DFT results

diamond cubic Si (Fd-3m), Rh on Si's site, net spin 1 μB at charge 0 and 0 μB at charge -1 | HISS (remark: such values missed their lab check) | E_em for electron capture at q = 0 (vertical, if radiative) 0.15 eV | vertical electron photoionization energy of the defect in charge state -1 0.55 eV | vertical emission energy for radiative capture of a hole by the defect in charge state -1 0.87 eV | E_abs for hole photoemission to the valence band from q = 0 (vertical) 1.28 eV